DFT results

an adsorbed Ag6 cluster on the basal plane of monolayer 1T-HfS2 (lowest-energy structure found, unreacted with the surface) was studied in r²SCAN+rVV10 (remark: this method missed its lab check), where its energy gain per atom on clustering of isolated adatoms (positive if clustering is favorable) equals 0.55 eV, its binding energy of one atom to the rest of the adsorbed cluster, relative to an isolated adatom (positive if bound) equals 1.02 eV, its E_form per atom (vs. bulk metal) equals 1.14 eV, its binding energy per atom relative to free atoms (positive = bound) equals 2.04 eV, its dissociation energy into adsorbed 4-atom and 2-atom clusters equals 1.61 eV and its dissociation energy into adsorbed 3-atom and 3-atom clusters equals 0.92 eV. the aqueous conversion of [Fe(C2O4)(H2O)4] (octahedral, quintet, ligand bound by 2 carboxyl O) to [Fe(C2O4)(H2O)5] (pentagonal bipyramidal, quintet, ligand bound by 2 carboxyl O) (balanced by liquid water; ligand, in any protonation state: oxalate) was studied in PBE0-D3(BJ)/SMD//B3LYP-D4 with no outer waters (remark: not checked against measurements), where its standard Gibbs free energy change at 25 °C equals 30.6 kJ/mol. Within HISS, a substitutional H on an O site in amorphous indium zinc oxide (In/Zn = 1/3) (site-averaged) (remark: a learned potential made the glass; not checked against measurements; leaves out levels buried in the valence band, so may be too shallow; some of its traps are shallow in r2SCAN, and may ionise in a larger cell) is found to have a position of the filled Kohn-Sham defect state relative to the CBM, q = -1 of -1.05 eV. the Pt(111)/wz-Al0.67Sc0.33N(0001)/Pt(111) heterostructure under short-circuit conditions (8 cation planes thick, ordered alloy with zigzag chains of the rarer cation, at +2% biaxial strain, fcc Pt strained to fit the film, abrupt single-domain model, planes counted from the interface that the polarization points away from) was studied in r²SCAN+rVV10 (remark: not checked against measurements), where its cation–anion polar displacement along the film normal in cation plane 1 equals 0.37 Å, its cation–anion polar displacement along the film normal in cation plane 2 equals 0.43 Å, its cation–anion polar displacement along the film normal in cation plane 3 equals 0.43 Å, its cation–anion polar displacement along the film normal in cation plane 4 equals 0.43 Å, its cation–anion polar displacement along the film normal in cation plane 5 equals 0.43 Å and its cation–anion polar displacement along the film normal in cation plane 6 equals 0.43 Å. The reaction Ru(tmm)(CO)3 → Ru(tmm)(CO)2* + CO (Ru(tmm)(CO)3 = tricarbonyl(trimethylenemethane)ruthenium) on non-crystalline Si3N4 with 4.3 surface NH2 and 4.3 surface NH per square nanometer (1.16 nm² periodic slab, gas held at 10 Pa) was studied in transition-state theory on optB88-vdW//r²SCAN+rVV10 (remark: r2SCAN+rVV10 missed its lab check on sticking probabilities; its edge-sharing tetrahedra may be unusually reactive; one patch of a glass that a learned potential made; the slab has a lower form), where its lg(r_net / s⁻¹) per site, competing pathways excluded, T = 150 °C equals -9.4, its lg(r_net / s⁻¹) per site, competing pathways excluded, T = 250 °C equals -7.6, its lg(r_net / s⁻¹) per site, competing pathways excluded, T = 350 °C equals -6.4 and its lg(r_net / s⁻¹) per site, competing pathways excluded, T = 450 °C equals -5.5. Within r²SCAN on an unrelaxed geometry taken from a crystal, gaseous Zr(C13H15)(C7H7) (C13H15 has SMILES CC(C)(C)[c-]1ccc2ccccc21, C7H7 has SMILES C1=CC=C[CH-]C=C1) (from the crystal with space group P21/c, 4 formula units per primitive cell) is found to have an energy of the S = 1 state relative to the S = 0 state of 173 kJ/mol. Within PBEsol on r²SCAN geometries, Co diffusing interstitially in hexagonal Ti in P6_3/mmc (remark: not checked against measurements; a lower path may be missing) is found to have a solution energy at the highest saddle point, relative to bulk Co of 1.03 eV. antipolar orthorhombic (Pbca) HfO2 doped with 6.25 cat.% Ba, charge-compensated by oxygen vacancies on 3.12% of the O sites (cell and ions relaxed to zero stress, single Hf30Ba2O62 SQS cell) was studied in r²SCAN+rVV10 (remark: not checked against measurements), where its shortest cell edge in the pseudocubic setting equals 4.987 Å, its intermediate pseudocubic lattice parameter equals 5.111 Å and its longest pseudocubic lattice constant equals 5.267 Å.